Simulation summary

AlBaLaO<sub>4</sub> (Imma) by DFT (r2SCAN) → electron effective mass 0.70 m₀
As<sub>3</sub>Cs<sub>2</sub>Mg<sub>2</sub>P<sub>3</sub>Zn<sub>6</sub> (C2), ordered C2 structure with 67% unlike-atom pairs by PET-OMat-S (machine-learned potential) → ΔE<sub>f</sub> -0.41 eV per atom
Sc4ZrN5 (I4/m), -0.5% biaxial strain in the (100) plane by DFT (r2SCAN) → volume per atom 11.4 Å3/atom
ordered P<sub>2</sub>Te<sub>0.25</sub>Se<sub>2.75</sub> (P1) by MACE-MPA-0+D3(BJ) (machine-learned potential) → VRH shear modulus G 10.28 GPa, Young's modulus (Voigt–Reuss–Hill average) 26.33 GPa, polycrystalline Poisson's ratio ν (Hill average) 0.280
2H-MoTe<sub>2</sub> by r²SCAN+rVV10 → electron effective mass 0.51 m₀
CuIn<sub>2</sub>Yb (Cmcm) by MACE-MPA-0 (machine-learned potential) → volume per atom 22.3 Å3/atom
BaCe<sub>2</sub>O<sub>6</sub>Sr<sub>3</sub> (C2) by hybrid DFT (HSE06) → computed band gap 0.00 eV
ordered La<sub>2</sub>S<sub>0.5</sub>Se<sub>2.5</sub> (Immm) by hybrid DFT (HSE06) → computed band gap 1.38 eV